When WS2 (P63/mmc) is measured, the band gap is 1.4 eV (indirect, bulk). Calculations on 2H-tungsten disulfide (P6₃/mmc) with HSE06+D3 yield a calculated E_gap of 1.7 eV. Calculations on MgScAlTe4 (I-4) (+1% uniaxial strain along [110]) with r2SCANh yield a calculated E_gap of 2.2 eV. Experiment gives CaSe (NaCl type, Fm-3m) a band gap of 3.85 eV (single crystal, 2 K, indirect, X conduction band to Γ valence band). Calculations on calcium selenide (R3̄m) with r2SCAN+D3(BJ) yield a calculated E_gap of 2.8 eV. When unstrained ZrO2 (phase not stated) is measured, the band gap is 5.8 eV (indirect). Calculations on orthorhombic-I ZrO2 (Pbca) (+1.6% biaxial strain in the (001) plane) with GW (G₀W₀@HSE06) yield a calculated E_gap of 5.6 eV.